Compound & Symmetry & Case & Method & net magnetic moment μ [Bohr magnetons per atom] \\
\hline
orthorhombic NiTbMg & Cmcm, no. 63 & (001)-oriented surface, 3.9-Å-thick slab & GGA-PBEsol & 1.99 \\